DFT results

Within transition-state theory on rev-vdW-DF2 on r2SCAN+rVV10 geometries, one H2 molecule in amorphous phase of HfAl2O5 (remark: not checked against measurements; a learned potential made the glass; for the intact gas, which may also react with the glass; may be too low, as a cell with no path isn't counted; uncertain by an order of magnitude or more; a real film may be far more permeable; in some cells one of the path's saddles is unconfirmed, so the barrier may be too low) is found to have a 4-cell median of log₁₀ permeability at 25 °C in the dilute limit, with permeability in mol·m/(m²·s·Pa) of -45.7, a 4-cell median of log₁₀ permeability at 200 °C in the dilute limit, with permeability in mol·m/(m²·s·Pa) of -33.9 and a 4-cell median of log₁₀ permeability at 400 °C in the dilute limit, with permeability in mol·m/(m²·s·Pa) of -27.8.
Within transition-state theory on PBE0-D3(BJ) on r2SCAN+rVV10 geometries, one CO2 molecule in amorphous phase of TiSi2O6 (remark: not checked against measurements; a learned potential made the glass; may hold only below about 10^3 Pa; for the intact gas, which may also react with the glass; uncertain by an order of magnitude or more; a real film may be far more permeable; in some cells counted from a lower form of the glass) is found to have a 5-cell median of log₁₀ permeability at 25 °C in the dilute limit, with permeability in mol·m/(m²·s·Pa) of -34.5.
One N2 molecule in amorphous phase of La2Si2O7 was studied in transition-state theory on r2SCAN on r2SCAN+rVV10 geometries (remark: not checked against measurements; a learned potential made the glass; uncertain by an order of magnitude or more; a real film may be far more permeable; in some cells a lower path may be missing, or what the saddle joins is unconfirmed, or the top is approximate, as no saddle converged, or the barrier is only a lower bound for its path, or one of the path's saddles is unconfirmed, so the barrier may be too low), where its 5-cell median of log₁₀ permeability at 25 °C in the dilute limit, with permeability in mol·m/(m²·s·Pa) equals -62.0, its 5-cell median of log₁₀ permeability at 200 °C in the dilute limit, with permeability in mol·m/(m²·s·Pa) equals -44.8, its 5-cell median of log₁₀ permeability at 400 °C in the dilute limit, with permeability in mol·m/(m²·s·Pa) equals -36.1 and its 5-cell median of log₁₀ permeability at 900 °C in the dilute limit, with permeability in mol·m/(m²·s·Pa) equals -27.1.
Within transition-state theory on r2SCAN+rVV10, one Ne atom in amorphous GeS2 (at one cell's bottleneck, in a ring of 9 Ge and 9 S atoms, centred 2.63 Å from the nearest atom of the undisturbed glass, closest contact Ne to S 2.94 Å) (remark: not checked against measurements; a learned potential made the glass; uncertain by an order of magnitude or more; a real film may be far more permeable) is found to have a base-10 logarithm of the gas permeability of that cell in mol/(m·s·Pa) at 25 °C in the dilute limit of -14.9, a base-10 logarithm of the gas permeability of that cell in mol/(m·s·Pa) at 200 °C in the dilute limit of -14.2 and a base-10 logarithm of the gas permeability of that cell in mol/(m·s·Pa) at 400 °C in the dilute limit of -13.9.
Within transition-state theory on r2SCAN+rVV10, one triplet O2 molecule in non-crystalline SiOₓ of composition x = 1.5 (Si44O66 cell) (at one cell's bottleneck, in a ring of 7 Si and 5 O atoms, centred 2.14 Å from the nearest atom of the undisturbed glass, closest contact O to O 2.55 Å) (remark: not checked against measurements; the glass is a bond-switching model; the search can miss sites where the gas takes an electron or reacts; uncertain by an order of magnitude or more; a real film may be far more permeable) is found to have a base-10 logarithm of the gas permeability of that cell in mol/(m·s·Pa) at 25 °C in the dilute limit of -25.0, a base-10 logarithm of the gas permeability of that cell in mol/(m·s·Pa) at 200 °C in the dilute limit of -21.4, a base-10 logarithm of the gas permeability of that cell in mol/(m·s·Pa) at 400 °C in the dilute limit of -19.6 and a base-10 logarithm of the gas permeability of that cell in mol/(m·s·Pa) at 900 °C in the dilute limit of -17.5.
One He atom in amorphous phase of In2O3 was studied in transition-state theory on r2SCAN on r2SCAN+rVV10 geometries (remark: not checked against measurements; a learned potential made the glass; uncertain by an order of magnitude or more; a real film may be far more permeable; in some cells a lower path may be missing), where its 5-cell median of log₁₀ permeability at 25 °C in the dilute limit, with permeability in mol·m/(m²·s·Pa) equals -45.9, its 5-cell median of log₁₀ permeability at 200 °C in the dilute limit, with permeability in mol·m/(m²·s·Pa) equals -34.0 and its 5-cell median of log₁₀ permeability at 400 °C in the dilute limit, with permeability in mol·m/(m²·s·Pa) equals -27.9.
One HF molecule in amorphous GeSe2 (at one cell's bottleneck, in a ring of 10 Ge and 10 Se atoms, centred 2.55 Å from the nearest atom of the undisturbed glass, closest contact H to Se 2.11 Å) was studied in transition-state theory on r2SCAN+rVV10 (remark: not checked against measurements; a learned potential made the glass; uncertain by an order of magnitude or more; a real film may be far more permeable), where its base-10 logarithm of the gas permeability of that cell in mol/(m·s·Pa) at 200 °C in the dilute limit equals -15.0 and its base-10 logarithm of the gas permeability of that cell in mol/(m·s·Pa) at 400 °C in the dilute limit equals -14.9.
Within transition-state theory on rev-vdW-DF2 on r2SCAN+rVV10 geometries, one H2O molecule in amorphous phase of Na2Si2O5 (remark: not checked against measurements; a learned potential made the glass; for the intact gas, which may also react with the glass; uncertain by an order of magnitude or more; a real film may be far more permeable; in some cells one of the path's saddles is unconfirmed, so the barrier may be too low, or a lower path may be missing) is found to have a 5-cell median of log₁₀ permeability at 200 °C in the dilute limit, with permeability in mol·m/(m²·s·Pa) of -20.9 and a 5-cell median of log₁₀ permeability at 400 °C in the dilute limit, with permeability in mol·m/(m²·s·Pa) of -19.5.
One Ne atom in amorphous phase of InGaZnO4 (at one cell's bottleneck, in a ring of 2 Ga, 3 In, 1 Zn and 6 O atoms, centred 1.75 Å from the nearest atom of the undisturbed glass, closest contact Ne to O 2.27 Å) was studied in transition-state theory on r2SCAN+rVV10 (remark: not checked against measurements; a learned potential made the glass; bonds of the glass change; a lower path may be missing; uncertain by an order of magnitude or more; a real film may be far more permeable), where its base-10 logarithm of the gas permeability of that cell in mol/(m·s·Pa) at 25 °C in the dilute limit equals -55.8, its base-10 logarithm of the gas permeability of that cell in mol/(m·s·Pa) at 200 °C in the dilute limit equals -40.2 and its base-10 logarithm of the gas permeability of that cell in mol/(m·s·Pa) at 400 °C in the dilute limit equals -32.3.